First-principles data

1. Cs3AsO4 in P63, on the lattice of Tl3AsO4: DFT (PBEsol) lowest optical phonon at the zone centre (negative if imaginary) 49.81 cm⁻¹, mean electronic relative permittivity 3.269, long-wavelength refractive index (mean over directions) 1.808, birefringence (extraordinary less ordinary index) 0.008
2. L12 TiIr3 in Pm-3m: DFT (PBEsol) lowest optical phonon at the zone centre (negative if imaginary) 133.3 cm⁻¹